Simulation summary

At the HSE06 hybrid DFT level, Pt on Zr's site in monoclinic ZrO2 in P21/c (charge +2, spin 1, about C1 symmetry, nucleus: Zr with 7 O at 2.05 to 2.28 Å, 3.72 Å from the atom with the most spin) (remark: not checked against measurements; a lower, rearranged state exists) shows a ⁹¹Zr quadrupole coupling constant CQ of -19.2 MHz and a η of 0.70.